According to r2SCAN+rVV10, a H interstitial ($\mathrm{H_{i}}$) in B1 lead selenide has a QTAIM charge of the H atom with the defect in the +1 charge state of -0.08 e and a QTAIM charge of the H atom with the defect in the -1 charge state of -0.46 e.